Calculated properties

According to r2SCAN, Hf4TiSi5 (Immm) has a cell volume per atom of 18.6 Å³/atom. According to PBE, a nanosheet of Hf4PtS8SeTe (+2.25% biaxial strain in its plane) has a strain energy per atom of 9.199 meV/atom and an average in-plane stress (tensile positive) of 1.640 N/m.